First-principles data

HF adsorbed on Ru(0001) already carrying 13.8 O adatoms per square nanometre (slab area 1.02 × 10⁻¹⁴ cm² per cell) was studied in r²SCAN+rVV10//rev-vdW-DF2 (remark: the same calculation in rev-vdW-DF2 missed its lab check on clean surfaces), where its adsorption energy E_ads (negative = bound) equals -0.27 eV and its E_ads − E_ads(clean surface), positive if weaker equals 0.06 eV.